Calculated properties

With r2SCAN-L, we obtain for Hf2MgC (space group P6_3/mmc, hexagonal) an average DOS within approximately ±0.2 eV of the Fermi level of 0.614 states/eV per atom.
With r2SCAN+SOC, we obtain for WNb2Al (space group P4/mmm) an average DOS within approximately ±0.2 eV of the Fermi level of 0.652 states/eV per atom and an avg. Fermi velocity v_F of 3.052 10⁵ m/s.
With hybrid DFT (HSE06), we obtain for IrTaGe (space group P-62m, hexagonal) (constrained to the TaNiGe lattice) an average DOS within approximately ±0.2 eV of the Fermi level of 0.620 states/eV per atom.
Calculations on ZnCuPdSc (space group F-43m, cubic) with DFT (r2SCAN) yield an average DOS within approximately ±0.2 eV of the Fermi level of 0.493 states/eV per atom, an avg. Fermi velocity v_F of 6.436 10⁵ m/s, a direction-averaged Drude plasma frequency of 6.196 eV and a product of resistivity and electron mean free path, averaged over directions of 8.813 10⁻¹⁶ Ω m².
With DFT-PBEsol, we obtain for PdAu2Zn2 (space group R-3m) (at 6 GPa) an average DOS within approximately ±0.2 eV of the Fermi level of 0.219 states/eV per atom.
With DFT (r2SCAN), we obtain for ZnHfMg (space group I4mm, tetragonal) an average DOS within approximately ±0.2 eV of the Fermi level of 0.561 states/eV per atom, an avg. Fermi velocity v_F of 4.804 10⁵ m/s, a direction-averaged Drude plasma frequency of 4.433 eV, an in-plane Drude plasma frequency of 5.061 eV, an unscreened plasma frequency along c of 2.779 eV and a product of resistivity and electron mean free path, averaged over directions of 13.51 10⁻¹⁶ Ω m².
Calculations on Zr2AgAl (space group P4/mmm) with r2SCAN+SOC yield an average DOS within approximately ±0.2 eV of the Fermi level of 0.803 states/eV per atom and an avg. Fermi velocity v_F of 3.614 10⁵ m/s.
Calculations on Ag2Ti2C (space group R-3m, rhombohedral) with BLYP yield an average DOS within approximately ±0.2 eV of the Fermi level of 0.550 states/eV per atom.
With DFT (r2SCAN), we obtain for Zn3AuPd2 (space group P4/mmm, tetragonal) (pressure: 10 GPa) an average DOS within approximately ±0.2 eV of the Fermi level of 0.269 states/eV per atom.
With BEEF-vdW, we obtain for YPd (space group Cmcm) an average DOS within approximately ±0.2 eV of the Fermi level of 0.714 states/eV per atom and an avg. Fermi velocity v_F of 4.762 10⁵ m/s.
With DFT (LDA), we obtain for SnHfSe3Te (space group P3m1, trigonal) an average DOS within approximately ±0.2 eV of the Fermi level of 0.129 states/eV per atom.
With DFT (r2SCAN), we obtain for Ir5Ta (space group Cmmm, orthorhombic) (-0.75% (001) biaxial strain) an average DOS within approximately ±0.2 eV of the Fermi level of 0.545 states/eV per atom, an energy difference ΔE with respect to the unstrained lattice of 3.134 meV atom⁻¹ and an average of the two in-plane principal stresses (tension taken as positive) of -4.748 GPa.